Computed values

[PBEsol] UCu4O5 in I4/m, No. 87 (remark: doubtful): hole mass (harmonic mean over directions) = 2.229 m_e
[r²SCAN] K2RbCs3As2 in P3m1, No. 156: hole mass (harmonic mean over directions) = 1.589 m_e
[SCAN] TlLi2AsS4 in I-42m, No. 121, +1.5% isotropic strain within the (100) plane (remark: doubtful): hole mass (harmonic mean over directions) = 0.555 m_e
[HLE17] Ca5N2SeS in Cm, No. 8 (remark: doubtful): hole mass (harmonic mean over directions) = 1.088 m_e
[PBEsol] Ba4AgAuO6 in Cmcm: hole mass (harmonic mean over directions) = 0.783 m_e
[MS-PBEl] PbMg3SrN4 in Cm, No. 8 (remark: doubtful): hole mass (harmonic mean over directions) = 1.771 m_e
[r²SCAN+D3(BJ)-ATM] C6Cl6 in P21/c, +0.5% biaxial strain in the (100) plane: hole mass (harmonic mean over directions) = 3.121 m_e, energy relative to the unstrained cell = 0.032 meV/atom, mean in-plane stress, positive in tension = 0.083 GPa
[LAK] Pb3GeSe4 in I4/mmm, No. 139: hole mass (harmonic mean over directions) = 0.168 m_e
[r²SCAN] ordered Ga0.2Sc0.8N in R-3m, No. 166: hole mass (harmonic mean over directions) = 0.642 m_e
[r²SCAN+D3(BJ)] ZrTeSe4 in C2/m, No. 12, +3% isotropic strain within the (100) plane (remark: doubtful): hole mass (harmonic mean over directions) = 0.163 m_e
[HISS] CsMnBr3 (cesium manganese bromide) in P63/mmc, No. 194, +1% isotropic strain within the (0001) plane (remark: not the ground state; doubtful): hole mass (harmonic mean over directions) = 0.990 m_e
[PBEsol] MgBeMn2Te4 in Cm (remark: doubtful): hole mass (harmonic mean over directions) = 0.920 m_e
[r²SCAN] GaCd2CuS4 in I-42m, No. 121, -0.5% uniaxial deformation along [001]: hole mass (harmonic mean over directions) = 0.685 m_e, energy relative to the unstrained cell = 0.075 meV/atom, uniaxial stress, positive in tension = -0.218 GPa
[r²SCAN+D3(BJ)] C2H8CdI2N4Se2 in P21/c, No. 14: hole mass (harmonic mean over directions) = 2.568 m_e
[TASK] BTe in Fmm2, No. 42 (remark: doubtful): hole mass (harmonic mean over directions) = 0.262 m_e
[PBEsol] Sr3CaS4 in P4/mmm: hole mass (harmonic mean over directions) = 0.503 m_e, shear modulus (Hill average) = 35.68 GPa, Young's modulus (Hill average) = 88.00 GPa, elastic constant C11 = 99.67 GPa, elastic constant C12 = 45.43 GPa
[r²SCAN] RbBeSb in P63/mmc: hole mass (harmonic mean over directions) = 0.280 m_e, shear modulus (Hill average) = 24.09 GPa, Young's modulus (Hill average) = 57.93 GPa, elastic constant C11 = 90.79 GPa, elastic constant C12 = 21.70 GPa
[r²SCAN+rVV10] BiInSe2 in R3m, No. 160, +0.5% uniaxial deformation along [1-100]: hole mass (harmonic mean over directions) = 0.258 m_e, energy relative to the unstrained cell = 0.094 meV/atom, uniaxial stress, positive in tension = 0.204 GPa
[PBEsol] Ga6InN7 in R3m, No. 160, ε = -1.5% along [1-100], all other strain components zero: hole mass (harmonic mean over directions) = 0.529 m_e, energy relative to the unstrained cell = 2.894 meV/atom, uniaxial stress, positive in tension = -5.007 GPa
[LDA] Li4Cl2IBr in I-4, No. 82 (remark: doubtful): hole mass (harmonic mean over directions) = 1.701 m_e
[PBEsol+D3] Bi2NaS3F in P21/m, No. 11: hole mass (harmonic mean over directions) = 1.240 m_e
[rev-vdW-DF2] COS (carbonyl sulfide) in R3m, No. 160: hole mass (harmonic mean over directions) = 3.679 m_e
[SCAN+rVV10] KMgSbBr2Cl4 in C2 (remark: doubtful): hole mass (harmonic mean over directions) = 3.343 m_e
[TASK] CdPb2Br6 in P-31m, No. 162: hole mass (harmonic mean over directions) = 0.907 m_e
[optB88-vdW] TiSi3O8 in P2/m, No. 10, (001)-plane biaxial strain: +1.5%, cell clamped out of plane: hole mass (harmonic mean over directions) = 1.590 m_e, energy relative to the unstrained cell = 7.605 meV/atom, mean in-plane stress, positive in tension = 8.960 GPa
[HSE06] CaTa2O6 (calcium metatantalate) in C2/m, No. 12 (remark: doubtful): hole mass (harmonic mean over directions) = 1.375 m_e
[WC] In4SrBaO8 in P-31m, No. 162: hole mass (harmonic mean over directions) = 2.965 m_e
[TASK] La2Te2S in R-3m, No. 166, -1.5% isotropic strain within the (0001) plane: hole mass (harmonic mean over directions) = 0.730 m_e
[mBEEF] Be4ZnSe5 in I-4m2: hole mass (harmonic mean over directions) = 0.441 m_e
[rVV10] C6H5NS3 in P21/m, No. 11, at 1 GPa (remark: doubtful): hole mass (harmonic mean over directions) = 3.006 m_e
[TASK] LaGaN2 in P3121: hole mass (harmonic mean over directions) = 1.196 m_e
[LAK] Rb2GeBr2I2 in I4/mmm, No. 139: hole mass (harmonic mean over directions) = 0.209 m_e